compound	symmetry	system	method	remark	result
orthorhombic Al3Cu2NiHfSc2	Ima2	-	vdW-DF3-opt2	-	DOS within ~0.4 eV of EF 0.524 states/eV per atom
Ta4MoSSe9	R3m	-1.2% biaxial strain in the (0001) plane	r2SCAN	-	DOS within ~0.4 eV of EF 0.503 states/eV per atom
Hf5TiC2N4	C2/m	+1% biaxial strain in the (001) plane	r2SCAN	-	DOS within ~0.4 eV of EF 0.276 states/eV per atom; E(ε) − E(0) 4.199 meV/atom; mean in-plane stress σ∥ (positive = tensile) 5.940 GPa
LaTiNi	Pnma	-	HSE12s	-	DOS within ~0.4 eV of EF 0.743 states/eV per atom
tetragonal CoPt12Re3	P4/mmm	-	HSE06	-	DOS within ~0.4 eV of EF 0.580 states/eV per atom; near-EF spin polarization 14.18 %; largest atomic spin magnetic moment 2.232 μ_B
orthorhombic Ga3Ba7O2	Cmmm	-	PBEsol	-	DOS within ~0.4 eV of EF 0.620 states/eV per atom
ScHf3Co8	R3m	-	r2SCAN	doubtful: a missing or small moment may come from starting with too little spin, or none	DOS within ~0.4 eV of EF 1.249 states/eV per atom
tetragonal CuCoO4	I41md	at 4 GPa	r2SCAN	-	DOS within ~0.4 eV of EF 0.512 states/eV per atom; near-EF spin polarization -41.97 %; largest atomic spin magnetic moment 0.898 μ_B
trigonal Bi4InSe7	P-3m1	-	HSE06+D3(BJ)	doubtful: the average over energy may be far from the value at the Fermi level itself, and can even change the other way	DOS within ~0.4 eV of EF 0.233 states/eV per atom
eta-Mn3N2	I4/mmm	spins ferromagnetic	AM05	-	DOS within ~0.4 eV of EF 0.808 states/eV per atom; near-EF spin polarization -3.95 %
monoclinic Ga4Pd2Cu2Y3	Cm	(001) in-plane biaxial strain of +4.5%, no out-of-plane cell relaxation	PBEsol	-	DOS within ~0.4 eV of EF 0.628 states/eV per atom; E(ε) − E(0) 44.73 meV/atom; mean in-plane stress σ∥ (positive = tensile) 8.022 GPa
V2Sn3S6Se4	P3m1	-	LDA	doubtful: the cells may differ in a second way, such as a distortion that only some of them made, so their differences needn't come from the stated change	DOS within ~0.4 eV of EF 0.411 states/eV per atom
Mn3Co2Ni7	Pmmm	-2.25% uniaxial strain along [100]	PBEsol	-	DOS within ~0.4 eV of EF 1.302 states/eV per atom; near-EF spin polarization 19.51 %; largest atomic spin magnetic moment 2.799 μ_B; E(ε) − E(0) 2.669 meV/atom; tension-positive uniaxial stress -3.589 GPa
orthorhombic Al4Cu2NiRh	Imm2	-	PBEsol	-	DOS within ~0.4 eV of EF 0.315 states/eV per atom; Hill-averaged shear modulus GH 68.45 GPa; Hill Young's modulus EH 179.7 GPa; ω_max(Γ) of the simulation cell 379.8 cm⁻¹; E − E(Amm2 ordering) 5.326 meV/atom; ν_VRH 0.313
NpNi2Si2	I4/mmm	-	PBEsol	doubtful: the average over energy may be far from the value at the Fermi level itself, and can even change the other way	DOS within ~0.4 eV of EF 1.658 states/eV per atom
rhombohedral In4MnMgSe8	R3m	-	PBEsol	not the ground state	DOS within ~0.4 eV of EF 0.156 states/eV per atom; near-EF spin polarization 51.69 %; largest atomic spin magnetic moment 4.205 μ_B
NbW3Ni4Ge4	Pm	-	r²SCAN+rVV10+SOC	-	DOS within ~0.4 eV of EF 0.430 states/eV per atom
hexagonal SnAlRu3Y	P-6m2	-	r2SCAN	-	DOS within ~0.4 eV of EF 1.047 states/eV per atom
C2Cl4N3Bi	Cmcm	-	r²SCAN+D3(BJ)	-	DOS within ~0.4 eV of EF 0.478 states/eV per atom
Ga5AlN2As4	Cm	+3% uniaxial strain along [001], other dimensions held	r2SCAN	-	DOS within ~0.4 eV of EF 0.029 states/eV per atom; E(ε) − E(0) 9.272 meV/atom; tension-positive uniaxial stress 5.199 GPa
monoclinic Mo2Ba4SO7	C2/m	-	PBEsol	-	DOS within ~0.4 eV of EF 0.406 states/eV per atom
triclinic Al8Ni2Co	P-1	fixed CoNi2Sn8 cell	BEEF-vdW	-	DOS within ~0.4 eV of EF 0.661 states/eV per atom
Mn13Fe3	Amm2	+2.4% biaxial strain in the (100) plane, other dimensions held	r2SCAN	-	DOS within ~0.4 eV of EF 0.738 states/eV per atom; near-EF spin polarization -50.16 %; largest atomic spin magnetic moment 3.717 μ_B; E(ε) − E(0) 21.35 meV/atom; mean in-plane stress σ∥ (positive = tensile) -6.918 GPa
orthorhombic CoTaSe5	Cmcm	+2.25% [100] uniaxial strain	rVV10	-	DOS within ~0.4 eV of EF 0.767 states/eV per atom; E(ε) − E(0) 3.603 meV/atom; tension-positive uniaxial stress 2.271 GPa
orthorhombic Ni14PtFe	Amm2	-2.25% equibiaxial strain in (100)	r2SCAN	-	DOS within ~0.4 eV of EF 1.028 states/eV per atom; near-EF spin polarization -73.38 %; largest atomic spin magnetic moment 3.147 μ_B; E(ε) − E(0) 17.20 meV/atom; mean in-plane stress σ∥ (positive = tensile) -11.55 GPa
rhombohedral Mg2Hg5Se7	R-3m	-	MGGAC	-	DOS within ~0.4 eV of EF 0.300 states/eV per atom
rhombohedral Ti8SiC3	R-3m	+2.4% equibiaxial strain in (10-10)	OFR2	-	DOS within ~0.4 eV of EF 0.730 states/eV per atom
monoclinic Mo8W2Nb	C2/m	(010) in-plane biaxial strain of -2.4%, no out-of-plane cell relaxation	PBEsol	-	DOS within ~0.4 eV of EF 0.535 states/eV per atom; E(ε) − E(0) 39.22 meV/atom; mean in-plane stress σ∥ (positive = tensile) -17.76 GPa
monoclinic Pt6Co2FeMn	P21/m	-	PBEsol	not the ground state	DOS within ~0.4 eV of EF 1.006 states/eV per atom; near-EF spin polarization -23.11 %; largest atomic spin magnetic moment 3.636 μ_B
cubic LuLa6Se8	Fm-3m	-	PBEsol+U+SOC	-	DOS within ~0.4 eV of EF 0.476 states/eV per atom
trigonal Al2Ag6Ni3Ir	P3m1	-	LDA	-	DOS within ~0.4 eV of EF 0.637 states/eV per atom
orthorhombic ordered Ta1.5Nb0.5Si	Cmcm	-	HSE12s	-	DOS within ~0.4 eV of EF 0.451 states/eV per atom